Q: What does one-shot HSE06 on r²SCAN+rVV10 orbitals and geometries give for a vacuum-separated Hf₀.₅Zr₀.₅O₂ (010) slab containing 7 cation layers and constructed from the monoclinic structure (space group P21/c) (alternating Hf and Zr planes, bare surfaces) (remark: this method missed its lab check; the k-mesh can miss a band edge)?
A: The ionisation energy (from the bulk band edge, mean of both faces) is 8.90 eV.

Task: estimate the r²SCAN+rVV10 result for a free-standing ZrO₂ slab (parent phase: tetragonal P42/nmc, orientation: (110), cation layers: 8) (2 O removed from each face of the 26 Å² slab cell with 2 F added for each one, indexed using cell edges of 3.6, 3.6 and 5.2 Å) (remark: the same calculation in HSE06 missed its lab check; it may have no barrier to the lower form; only metastable; the k-mesh can miss a band edge).
Answer: ionisation energy (from the bulk band edge, mean of both faces) 8.21 eV